DFT (r2SCAN) run on Rb₂Pd₃S₄ (Fmmm) finished: mass per unit volume = 4.56 g/cc, energy relative to competing phases = -67 meV atom⁻¹, cohesive energy per atom = 3.71 eV atom⁻¹
r²SCAN+rVV10 run on SrScC₃ (C2/m) finished: mass per unit volume = 3.86 g/cc, energy relative to competing phases = 183 meV atom⁻¹, cohesive energy per atom = 6.04 eV atom⁻¹, density of states at the Fermi energy = 0.14 per eV per atom
DFT (r2SCAN) run on Be₂TeO₅ (C2/c) finished: mass per unit volume = 4.80 g/cc, energy relative to competing phases = 137 meV atom⁻¹, cohesive energy per atom = 4.87 eV atom⁻¹
r²SCAN+rVV10 run on ordered In₀.₅Ga₀.₁₂₅Al₀.₃₇₅P (P1) finished: mass per unit volume = 3.92 g/cc, energy relative to competing phases = 7 meV atom⁻¹, cohesive energy per atom = 3.83 eV atom⁻¹
r²SCAN+rVV10 run on Li2Al2GeTe6 (I-42d) finished: mass per unit volume = 4.38 g/cc, energy relative to competing phases = 385 meV atom⁻¹, cohesive energy per atom = 2.94 eV atom⁻¹, density of states at the Fermi energy = 0.27 per eV per atom
r²SCAN+rVV10 run on Mg2GeSiP4 (I-4) finished: mass per unit volume = 2.66 g/cc, energy relative to competing phases = 5 meV atom⁻¹, cohesive energy per atom = 3.79 eV atom⁻¹
DFT (r2SCAN) run on BiSc3(BO3)4 (C2/c) finished: mass per unit volume = 4.38 g/cc, cohesive energy per atom = 6.61 eV atom⁻¹
DFT (r2SCAN) run on Li₂CaMo₆Se₈ (P1̄) finished: mass per unit volume = 6.21 g/cc, energy relative to competing phases = 43 meV atom⁻¹, cohesive energy per atom = 4.39 eV atom⁻¹